Calculated properties

Crystal	Case	Theory	Remark	e²qQ/h for ⁶⁹Ga [MHz]	Atomic spin population (Voronoi partitioning) [electrons]
hexagonal gallium nitride	F(N)–B(Ga) complex, charge +1, spin 1/2, about C1 symmetry, nucleus: Ga with 3 N at 1.91 to 1.92 Å and 1 F at 1.97 Å, 3.33 Å from the atom with the most spin	PBEsol on HSE06 geometries	this charge is never the stable one	58.5	0.043
monoclinic gallium oxide	Sr(Ga), charge 0, spin 1/2, on the Ga site with 6 O at a mean 2.00 Å, about C1 symmetry, nucleus: Ga with 4 O at 1.81 to 1.90 Å, 1.9 Å from the atom with the most spin	r2SCAN on HSE06 geometries	a lower, rearranged state exists	23.7	-0.004